Calculated properties

1. gaseous tris(tert-butyl)gallium (Ga(tBu)3), C atom (bonded to 3 H and C; one of 9 alike), isolated molecule: PBEsol ΔSCF on r2SCAN+rVV10 geometries (remark: its lab check passed, but lacked some of these elements) EB(C 1s) (E_vac = 0, calibrated to one experimental line) 290.02 eV, XPS chemical shift of C 1s vs. C bonded to 4 H in CH4(g) -0.82 eV
2. hydroxylated (-111) surface of monoclinic HfO2 with 2.3 terminal and 2.3 bridging OH groups per nm², C atom (bonded to 2 O and C, and to O of the surface) of intact adsorbed CF3COOH, coverage 0.76 per nm²: HSE06 ΔSCF on r2SCAN+rVV10 geometries (remark: its lab check passed, but had no case like this; at best metastable, as a reacted form is lower; a bond of the surface opens) C 1s BE (vs. E_vac of the adsorbate-free surface, one-point calibration to experiment) 294.71 eV
3. bare β-Si3N4(0001), C atom (bonded to H and 2 C, and to N of the surface; C-C 1.55 to 1.57 Å, C-surface N 1.49 Å) of intact adsorbed aniline, coverage 0.67 per nm²: HSE06 ΔSCF on r2SCAN+rVV10 geometries (remark: its lab check passed, but had no case like this; the surface is metastable, as it has a lower form) C 1s BE (vs. E_vac of the adsorbate-free surface, one-point calibration to experiment) 291.78 eV
4. pristine p(2×2)-reconstructed Ge(100) with buckled dimers, C atom (bonded to 3 H and C) of intact adsorbed EtSH, coverage 0.78 per nm²: HSE06 ΔSCF on r2SCAN+rVV10 geometries (remark: its lab check passed, but had no case like this) C 1s BE (vs. E_vac of the adsorbate-free surface, one-point calibration to experiment) 290.23 eV
5. bare NiSi(010), in the setting Pnma, whose b is the shortest axis, C atom (bonded to 3 H and In; one of 2 alike) of intact adsorbed InMe3, coverage 0.89 per nm²: PBEsol ΔSCF on r2SCAN+rVV10 geometries (remark: its lab check passed, but had no case like this; the thin slab distorts; the surface is metastable, as it has a lower form; partly dissociated, with a bond stretched by over 18%; at best metastable, as a reacted form is lower) BE(C 1s) relative to the Fermi edge with single-line experimental calibration 283.39 eV
6. bare α-Al2O3(0001), C atom (in C2H5; bonded to 2 H and C, and to Al of the surface; one of 2 alike) of reacted AlEt3 (split into C2H5Al (on O) and 2 × C2H5 (on Al)), coverage 0.73 per nm²: r2SCAN ΔSCF on r2SCAN+rVV10 geometries (remark: its lab check passed, but had no case like this; other products may be lower) C 1s BE (vs. E_vac of the adsorbate-free surface, one-point calibration to experiment) 287.55 eV
7. bare MgO(100), C atom (bonded to 3 H and In; one of 3 alike) of intact adsorbed InMe3, coverage 0.71 per nm²: r2SCAN ΔSCF on r2SCAN+rVV10 geometries (remark: its lab check passed, but had no case like this) C 1s BE (vs. E_vac of the adsorbate-free surface, one-point calibration to experiment) 288.00 eV
8. amorphous SiO2 bearing 4.1 OH groups per square nanometer, C atom (bonded to 3 H and N; one of 8 alike) of intact adsorbed Zr(NMe2)4, coverage 0.69 per nm²: HSE06 ΔSCF on r2SCAN+rVV10 geometries (remark: its lab check passed, but had no case like this; one small patch, and a learned potential made the glass; the surface is metastable, as it has a lower form; at best metastable, as a reacted form is lower) C 1s BE (vs. E_vac of the adsorbate-free surface, one-point calibration to experiment) 290.77 eV
9. bare Al(111), C atom (bonded to 2 C and N) of intact adsorbed aniline, coverage 0.91 per nm²: PBEsol ΔSCF on r2SCAN+rVV10 geometries (remark: its lab check passed, but had no case like this) BE(C 1s) relative to the Fermi edge with single-line experimental calibration 286.09 eV
10. Ir(111) slab with a p(2×2) array of O adatoms in threefold fcc positions (¼ monolayer), C atom (bonded to H, 2 C and Zr; one of 5 alike) of intact adsorbed ZrCp(NMe2)3, coverage 0.98 per nm²: PBEsol ΔSCF on r2SCAN+rVV10 geometries (remark: its lab check passed, but had no case like this) BE(C 1s) relative to the Fermi edge with single-line experimental calibration 284.50 eV
11. Ru(0001) surface with a 1/4 ML p(2×2) oxygen adlayer in hcp hollow sites, C atom (in C3H9AlN; bonded to 3 H and N; one of 3 alike) of reacted AlH3(NMe3) (split into C3H11AlN (on O and Ru) and H (on Ru)), coverage 0.99 per nm²: r2SCAN ΔSCF on r2SCAN+rVV10 geometries (remark: its lab check passed, but had no case like this; other products may be lower; the hole is probably overscreened in this small cell) BE(C 1s) relative to the Fermi edge with single-line experimental calibration 287.27 eV
12. adsorbate-free W (110) facet, C atom (in C2H6Si; bonded to 3 H and Si) of the adsorbed product of the step SiMe3* → SiMe2* + Me* (earlier: SiMe3(NMe2) dissociates at its bond to NMe2), coverage 0.88 per nm²: RPBE ΔSCF on r2SCAN+rVV10 geometries (remark: its lab check passed, but had no case like this; the product may have lower forms) BE(C 1s) relative to the Fermi edge with single-line experimental calibration 283.96 eV
13. gaseous tricarbonyl(1,3-cyclohexadiene)ruthenium (Ru(chd)(CO)3), C atom (bonded to 2 H and 2 C; one of 2 alike), isolated molecule: RPBE ΔSCF on r2SCAN+rVV10 geometries (remark: its lab check passed, but lacked some of these elements) EB(C 1s) (E_vac = 0, calibrated to one experimental line) 290.52 eV, XPS chemical shift of C 1s vs. C bonded to 4 H in CH4(g) -0.32 eV
14. Si(100)-(2×1), with one H on each dimer atom, C atom (in C5H13O2Si; bonded to 2 H and 2 C) of the adsorbed product of the step Si-H* + Si(nPr)(OMe)3 → Si-Si(nPr)(OMe)2* + MeOH, coverage 0.85 per nm²: HSE06 ΔSCF on r2SCAN+rVV10 geometries (remark: its lab check passed, but had no case like this; the product may have lower forms) C 1s BE (vs. E_vac of the adsorbate-free surface, one-point calibration to experiment) 289.55 eV
15. gaseous tetrakis(dimethylamido)molybdenum (Mo(NMe2)4), C atom (bonded to 3 H and N; one of 8 alike), isolated molecule: HSE06 ΔSCF on r2SCAN+rVV10 geometries (remark: its lab check passed, but lacked some of these elements) EB(C 1s) (E_vac = 0, calibrated to one experimental line) 290.63 eV, XPS chemical shift of C 1s vs. C bonded to 4 H in CH4(g) -0.21 eV
16. (100)-oriented Si0.5Ge0.5 in the 2×1 dimer reconstruction with one chemisorbed H at every dimer atom, C atom (in C5H9N2, which has no bond to the surface; bonded to 3 H and N; one of 2 alike) of reacted 1,3-dimethylimidazol-2-ylidene (turned into C5H9N2 (with H from the slab, with no bond to the surface)), coverage 0.82 per nm²: r2SCAN ΔSCF on r2SCAN+rVV10 geometries (remark: one random arrangement of the alloy; other products may be lower) C 1s BE (vs. E_vac of the adsorbate-free surface, one-point calibration to experiment) 291.07 eV
17. amorphous InGaZnO4 bearing 6.9 OH groups per square nanometer, C atom (bonded to H, 2 C and Mg; C-C 1.39 to 1.47 Å, C-Mg 2.56 Å) of intact adsorbed MgCp2, coverage 0.86 per nm²: r2SCAN ΔSCF on r2SCAN+rVV10 geometries (remark: its lab check passed, but had no case like this; one small patch, and a learned potential made the glass; the surface is metastable, as it has a lower form; partly dissociated, with a bond stretched by over 18%; a bond of the surface opens) C 1s BE (vs. E_vac of the adsorbate-free surface, one-point calibration to experiment) 288.76 eV
18. bare, unpassivated (110) RuAl, C atom (bonded to H and 2 C, and to 2 Ru of the surface; one of 2 alike) of intact adsorbed CoCp2, coverage 1.00 per nm²: PBEsol ΔSCF on r2SCAN+rVV10 geometries (remark: its lab check passed, but had no case like this; partly dissociated, with a bond stretched by over 18%; at best metastable, as a reacted form is lower) BE(C 1s) relative to the Fermi edge with single-line experimental calibration 284.84 eV
19. adsorbate-free Cu (111) facet, C atom (bonded to 3 H and N; one of 6 alike) of intact adsorbed SiH(NMe2)3, coverage 1.14 per nm²: r2SCAN ΔSCF on r2SCAN+rVV10 geometries (remark: its lab check passed, but had no case like this) BE(C 1s) relative to the Fermi edge with single-line experimental calibration 285.60 eV
20. gaseous dicobalt hexacarbonyl tert-butylacetylene (CCTBA), C atom (bonded to O and Co; one of 6 alike), isolated molecule: HSE06 ΔSCF on r2SCAN+rVV10 geometries EB(C 1s) (E_vac = 0, calibrated to one experimental line) 293.52 eV, XPS chemical shift of C 1s vs. C bonded to 4 H in CH4(g) 2.68 eV
21. gaseous N,N'-dimethyl-2,4-pentanediimine (enamine) (Hnacnac), C atom (bonded to H and 2 C), isolated molecule: RPBE ΔSCF on r2SCAN+rVV10 geometries EB(C 1s) (E_vac = 0, calibrated to one experimental line) 288.86 eV, XPS chemical shift of C 1s vs. C bonded to 4 H in CH4(g) -1.98 eV
22. gaseous tetraisopropoxozirconium (Zr(OiPr)4), C atom (bonded to 3 H and C; one of 8 alike), isolated molecule: r2SCAN ΔSCF on r2SCAN+rVV10 geometries (remark: its lab check passed, but lacked some of these elements) EB(C 1s) (E_vac = 0, calibrated to one experimental line) 290.16 eV, XPS chemical shift of C 1s vs. C bonded to 4 H in CH4(g) -0.68 eV, initial-state component of the C 1s binding energy shift with respect to C coordinated by 4 H atoms in gaseous CH4 0.14 eV, screening term in ΔEB(C 1s) relative to C bound to 4 H in CH4(g) -0.82 eV
23. gaseous bis(1-dimethylamino-2-methyl-2-propoxo)tin (Sn(dmamp)2), C atom (bonded to 3 H and C; one of 4 alike), isolated molecule: r2SCAN ΔSCF on r2SCAN+rVV10 geometries EB(C 1s) (E_vac = 0, calibrated to one experimental line) 289.72 eV, XPS chemical shift of C 1s vs. C bonded to 4 H in CH4(g) -1.12 eV, initial-state component of the C 1s binding energy shift with respect to C coordinated by 4 H atoms in gaseous CH4 -0.17 eV, screening term in ΔEB(C 1s) relative to C bound to 4 H in CH4(g) -0.95 eV
24. adsorbate-free Mo (110) facet, C atom (bonded to O and Mo, and to 3 Mo of the surface; C-O 1.25 Å, C-Mo 2.26 Å, C-surface Mo 2.07 to 2.62 Å) of intact adsorbed Mo(CO)6, coverage 0.89 per nm²: r2SCAN ΔSCF on r2SCAN+rVV10 geometries (remark: its lab check passed, but had no case like this; partly dissociated, with a bond stretched by over 18%) BE(C 1s) relative to the Fermi edge with single-line experimental calibration 284.92 eV